* H-occupied O vacancy in amorphous In-Zn oxide with In:Zn = 2:1, charge -1, with H bonded to In at 1.83 Å, In at 1.91 Å, and 2.88 Å from the nearest O: DFT-r2SCAN (remark: a learned potential made the glass; this method's wavenumbers just missed their lab check) highest harmonic wavenumber of H 1668 cm-1, Bader charge of H -0.45 e
* amorphous ternary In-Ga-O oxide, In:Ga = 1:2 by atom count: DD-RSH-CAM (Thomas-Fermi range) (remark: a learned potential made the glass; this method's gaps are too wide, to judge by measurements; larger cells give narrower gaps) theoretical gap with tail states 4.66 eV
* H/Si(100)-(2×1) (1 ML, one H per dimer atom), N atom (in C6H19AlN3; bonded to 2 C and Al; one of 2 alike) of reacted Al(NMe2)3 (turned into C6H19AlN3 (with H from the slab, on Si)), coverage 0.85 per nm²: r²SCAN+rVV10 (remark: other products may be lower) shortest bond length N-C 1.44 Å, longest bond length N-C 1.45 Å, bond length N-Al 1.81 Å, height above the adsorbate-free surface's top heavy atom 3.6 Å
* native oxide of tungsten, modeled as amorphous WO₃ with 4.1 OH per nm², reaction O-H* + MoO2Cl2 → O-MoOCl2(OH)*, 1.46 nm² cell, gas at 10 Pa: transition-state theory on ωB97M-V//r²SCAN+rVV10 (remark: r2SCAN+rVV10 missed its lab check on sticking probabilities; one patch of a glass that a learned potential made; the product can fall back, so it assumes a further step that takes 1 s; with estimated vibrations) log10 of the net rate per site in s⁻¹, ignoring competing reactions (150 °C) -5.5, log10 of the net rate per site in s⁻¹, ignoring competing reactions (250 °C) -7.1, log10 of the net rate per site in s⁻¹, ignoring competing reactions (350 °C) -8.2, log10 of the net rate per site in s⁻¹, ignoring competing reactions (450 °C) -9.0
* amorphous In-Ga-Zn oxide (In:Ga:Zn = 10:1:1), O atom (bonded to 2 In and 1 Ga; to 2 In, 1 Ga and 1 Zn without the defect; 3.07 Å from the defect) at an O vacancy holding one H (charge +1; as H on metal; the missing O was bonded to 3 In; nearest metals In at 2.1 Å, In at 2.3 Å, In at 2.4 Å, In at 2.9 Å and Zn at 3.2 Å): DFT-r2SCAN (remark: such values missed their lab check; a learned potential made the glass) quadrupole coupling C_Q of ¹⁷O 4.34 MHz, field-gradient asymmetry η 0.86
* zinc blende SiGe, hydrogen at an interstitial site paired with a vacancy on the silicon sublattice, an ordered alloy, charge -1, C3v symmetry, local vibrational mode: the highest of 2, mainly a stretch of Ge-H: RPBE at r²SCAN's lattice (remark: the ground state's spin is unsure; another spin is lower in r2SCAN) harmonic wavenumber (64-site cell, one k-point) 1911 cm-1
* TiN(111), with a full layer of O in the places of the next N, and H on one O in three, TiCl4 adsorbed, 0.93 nm² cell, gas at 10 Pa: transition-state theory on optB88-vdW//r²SCAN+rVV10 (remark: not checked against measurements) log10 of the equilibrium fractional coverage by the intact molecule, ignoring reactions (250 °C) -5.1
* Li2AgPb in F-43m, r2SCAN structure: DFT-PBEsol ballistic conductance per area (across the (001) plane) 0.582 ×10¹⁵ S/m², ballistic conductance per area (across the (110) plane) 0.576 ×10¹⁵ S/m², ballistic conductance per area (across the (111) plane) 0.583 ×10¹⁵ S/m²
* gaseous AsCl2(OtBu), name: (tert-butoxy)dichloroarsine: PBE0-D3(BJ)//ωB97X-D3(BJ) (remark: not checked against measurements) vertical ionization energy 9.95 eV, adiabatic electron affinity 1.46 eV, anion vertical detachment energy 3.32 eV
* oxidation of the Ge–H bond in the SiGe cluster model GeH(SiH₃)F–H by H₂O₂ in aqueous solution, 3 further explicit waters, etchant at 1 mol/L, multistep oxidation: DLPNO-CCSD(T)/CBS//B3LYP-D4 plus ωB97M-V/SMD solvation (remark: this method missed its lab check; ωB97M-V's barriers for Ge and SiGe are far above those from measured etch rates) Gibbs energy barrier at 25 °C (largest rise from the reactants or any minimum reached first) 148.2 kJ/mol, log10 of the Eyring rate per bond in s⁻¹ (25 °C, 1 mol/L of etchant) -13.2
* near-interface N dangling bond back-bonded to two Si and one Ga for Si₃N₄ on polar GaN faces, 1.3 Å into the amorphous Si3N4 from interface 1, the Ga face, (0001), of GaN against Si3N4, total charge +1, reaction: N-H + H on an anion → bare N + H2: DFT-HSE06 (remark: one path at one site in one model; the bonds that change differ from those named; the end is hardly a minimum; a lower spin state wasn't relaxed; not checked against measurements) reaction energy (final less initial state) 5.26 eV
* AlRu in Pm-3m, free-standing (110) slab, 0.63 nm thick,, 3 atomic layers, with 7.9 F atoms/nm² adsorbed in an ordered layer on the top face, 300 K, current along [001]: PBEsol on rescaled r²SCAN geometries (remark: not checked against measurements) ballistic conductance per width (Fermi level shifted by -0.2 eV) 10.9 G₀/nm, ballistic conductance per width (Fermi level shifted by -0.1 eV) 9.35 G₀/nm, ballistic conductance per width (Fermi level shifted by +0.1 eV) 7.46 G₀/nm, ballistic conductance per width (Fermi level shifted by +0.2 eV) 7.08 G₀/nm
* bare Mo(110), reaction H2 → H* + H*, 1.12 nm² cell: r²SCAN+rVV10 (remark: not checked against measurements) reaction energy (from the separated reactants to the adsorbed products) -1.62 eV
* ZnGaInO₄ in P2/m, phosphorus at the oxygen position, with its cations ordered, on the O site with 3 In + 1 Zn neighbours at a mean 2.12 Å, net spin 1 μB at charge +6 and 0 μB at charge +5: HISS (remark: it has rearranged away from the named sites; one charge is never the lowest (negative U); an unsure charge correction; such values missed their lab check) emission width at 0 K (electron capture at charge +6) 0.44 eV
* polar orthorhombic (Pca21) HfO2 with Ca on 3.12% of the cation sites and compensating vacancies on 1.56% of the O sites, (001) film at -1% biaxial strain, one quasi-random Hf31CaO63 cell, uniform polarization reversal with the polar and spacer layers swapping roles: DFT (LDA) (remark: not checked against measurements) switching barrier 72.3 meV per formula unit, energy of the reversed state relative to the start, with the dopants left in place 23.0 meV per formula unit, spontaneous polarization (half the charge switched along c) 55.1 μC/cm²
* clean GaAs(111)B-2×2, reaction Ga(CH3)3(g) → Ga(CH3)2* + CH3* (dissociative adsorption) at two atoms of one trimer (bare As and bare As), 1.66 nm² cell: r²SCAN+rVV10 (remark: not checked against measurements; other bonds change too) reaction energy (from the separated reactants to the product) 0.14 eV
* the reactant complex of the gas-phase oxygen transfer Ir(EtCp) + N2O → IrO(EtCp) + N2, triplet: ωB97X-D3(BJ) net spin population on the first reactant's atoms 0.97
* S substituting for Al at the coincidence interface of NiAl(110) with Si-terminated 3C-SiC(111), substituting on the most open Al site, one solute atom per 1.16 nm², matched at 10:14 surface cells, rotated by 10.9°, SiC strained by 1.4% and -0.6%: DFT-r2SCAN (remark: not checked against measurements; an idealized interface, with no sites tried inside the SiC) segregation energy from a substitutional site in bulk NiAl (negative if bound) -1.96 eV
* K₂Cs in P6₃/mmc, r2SCAN structure: r²SCAN+SOC ballistic conductance per area (across the (0001) plane) 0.200 ×10¹⁵ S/m², ballistic conductance per area (across the (10-10) plane) 0.195 ×10¹⁵ S/m², ballistic conductance per area (across the (11-20) plane) 0.194 ×10¹⁵ S/m², ballistic conductance per area (across the (10-11) plane) 0.205 ×10¹⁵ S/m²
* reaction HF* + O* → OH* + F* on Al-terminated θ-CuAl2(001): harmonic transition-state theory on r²SCAN+rVV10//rev-vdW-DF2 (remark: the same calculation in rev-vdW-DF2 missed its lab check on barriers) log10 of the backward rate constant in s⁻¹ (300 °C, per site at unit coverages) -1.8
* SiHOCH(CH₃)₂ on the Si-terminated (021) facet of TiSi₂ in the C49 structure (axis convention a < c < b): rev-vdW-DF2 (remark: the surface itself rearranges) shortest bond from adsorbate O to surface Ti 2.18 Å, shortest bond from adsorbate Si to surface Si 2.37 Å, shortest bond from adsorbate Si to surface Ti 2.59 Å, C-C bond length within the adsorbate 1.52 Å, C-O bond length within the adsorbate 1.48 Å, O-Si bond length within the adsorbate 1.73 Å
* cleavage of chlorine from surface-bound SiCl₃CH₂CHCH₂, with SiCl₂CH₂CHCH₂ and Cl both staying adsorbed, on NiSi₂(111) terminated by silicon: r²SCAN+rVV10//rev-vdW-DF2 (remark: not checked against measurements) reaction energy (each species adsorbed separately) -0.95 eV
* HfO₂ in Pca2₁, hydrogen at an interstitial site paired with fluorine at the oxygen position, in its lowest form at each charge: DD-r²SCAN (remark: not checked against measurements) lowest principal value of the elastic dipole (positive if it expands the crystal) (charge 0) -1.4 eV, middle principal value of the elastic dipole (positive if it expands the crystal) (charge 0) 4.1 eV, highest principal value of the elastic dipole (positive if it expands the crystal) (charge 0) 8.9 eV
* aqueous cleavage of the Si-Si bond of Si(SiH3)(CH3)(OH)-SiH3 (a cluster model of silicon with carbon) by OH⁻, 3 further explicit waters, etchant at 1 mol/L, associative path: LC-ωPBE-D3(BJ)/SMD//B3LYP-D4 (remark: this method missed its lab check; B3LYP-D4 and ωB97M-V disagree, so the saddle may be misplaced) Gibbs energy barrier at 25 °C (largest rise from the reactants or any minimum reached first) 70.6 kJ/mol, log10 of the Eyring rate per bond in s⁻¹ (25 °C, 1 mol/L of etchant) 0.4
* wurtzite AlN with 4.17% Fe on the cation sublattice, stress-free, one quasi-random Al46Fe2N48 cell: r²SCAN+rVV10 (remark: this method missed its lab check) electromechanical coupling kt² 6.4 %
* clean Ge₀.₈₇₅Sn₀.₁₂₅(001)-(2×1) surface of a layer commensurate with the germanium lattice (−1.9% in-plane strain), reaction AsH3(g) → AsH2* + H* (dissociative adsorption) at the two atoms of one dimer (bare Ge and bare Ge), 2.56 nm² cell: transition-state theory on RPBE//r²SCAN+rVV10 (remark: r2SCAN+rVV10 missed its lab check on barriers; one random arrangement of the alloy) log10 of the rate of crossing the barrier in s⁻¹ (from the gas at 1 Torr, per free site, 300 °C) -2.9, log10 of the rate of crossing the barrier in s⁻¹ (from the gas at 1 Torr, per free site, 400 °C) -2.1, log10 of the rate of crossing the barrier in s⁻¹ (from the gas at 1 Torr, per free site, 500 °C) -1.5
* gaseous Al(PH3), name: (phosphine)aluminium: binary-encounter-Bethe (BEB) theory on Hartree-Fock orbitals with an ωB97M-V threshold (remark: not checked against measurements) total electron-impact ionization cross section at 8 eV 1.60 Å², total electron-impact ionization cross section at 10 eV 3.11 Å², total electron-impact ionization cross section at 12 eV 4.37 Å², total electron-impact ionization cross section at 15 eV 5.82 Å², total electron-impact ionization cross section at 20 eV 7.94 Å², total electron-impact ionization cross section at 30 eV 9.95 Å²
* In₄AsP₃ in P-43m, oxygen at the phosphorus position, an ordered alloy: r²SCAN+rVV10 unpaired electrons (charge +1) 0.0, unpaired electrons (charge 0) 1, unpaired electrons (charge -1) 0.0, local moment on the O atom (charge 0, in its PAW sphere) 0.02 μB
* pseudomorphic Os on monolayer h-BN, 2 monolayers: r²SCAN+rVV10 work function 5.30 eV, shortest distance from the first layer to substrate N 3.41 Å, Bader charge per atom of the first layer 0.00 e, magnitude of the top layer's Hirshfeld spin moment per atom 0.00 μB, top layer's d-band centre relative to the Fermi level -2.37 eV
* gas-phase reaction Si(NMe2)4 + NH3 → Si(NH2)(NMe2)3 + HNMe2: ωB97M-V//PBE0-D3(BJ) (remark: not checked against measurements) reaction enthalpy at 298 K 8.6 kJ/mol, Gibbs energy of reaction at 298 K and 1 bar -5 kJ/mol, Gibbs energy of reaction at 500 K and 1 bar -15 kJ/mol, Gibbs energy of reaction at 700 K and 1 bar -24 kJ/mol
* gas-phase dissociation Ge(dmamp)2⁺ → Ge(dmamp)⁺ + dmamp, dmamp: 1-dimethylamino-2-methyl-2-propoxo: ωB97M-V//ωB97X-D3(BJ) (remark: not checked against measurements) dissociation energy at 0 K 2.92 eV
* reaction H2* → 2 H* on Sc/Si-terminated ScSi(010) (axes c < a < b): rev-vdW-DF2 (remark: this method missed its lab check; the program warned about an electronic state) activation barrier from the adsorbed reactant 0.59 eV, energy of the transition state relative to the gas-phase reactant 0.37 eV